Task: estimate the HSE06 result for Rb₂Al₂PbSn in P4mm (remark: doubtful: it includes the strain energy of another functional's geometry).
Answer: formation energy from the elements -0.14 eV per atom

Q: What does PBEsol give for Ag₂HgSiSe₂Te₂ in Cm (Cm ordering, 50% unlike pairs)?
A: The formation energy from the elements is -0.14 eV per atom.

Q: What does LAK give for CaIn₂Sb in P4/mmm?
A: The formation energy from the elements is -0.40 eV per atom.

Task: estimate the MS-PBEl result for VMo₂S₄ in C2/m.
Answer: formation energy from the elements -0.75 eV per atom

Q: What does r2SCAN+SOC give for Nb₂V₂C₃N in R3̄m?
A: The formation energy from the elements is -0.72 eV per atom.

Task: estimate the LDA result for In₂GaPBi₂ in I4̄m2 (remark: doubtful: it includes the strain energy of another functional's geometry).
Answer: formation energy from the elements 0.00 eV per atom

Task: estimate the r2SCAN result for CScMo in P3m1.
Answer: formation energy from the elements -0.31 eV per atom

Q: What does mBEEF give for W₂Si₃C₅ in Imm2 (remark: doubtful: it includes the strain energy of another functional's geometry)?
A: The formation energy from the elements is 0.36 eV per atom.

Task: estimate the PBEsol result for Zr3Rh2Cu in P4/mmm.
Answer: formation energy from the elements -0.57 eV per atom

Q: What does SOGGA give for Pb₄Zn₂Se₃Te₃ in C2/m?
A: The formation energy from the elements is -0.31 eV per atom.

Task: estimate the SevenNet-0+D3(BJ) (machine-learned potential) result for lithium hexafluoroplatinate(IV) in Fm3̄m.
Answer: formation energy from the elements -1.79 eV per atom

Task: estimate the r2SCAN+D3(BJ) result for TiSn₂NbSe₈ in P3m1.
Answer: formation energy from the elements -0.75 eV per atom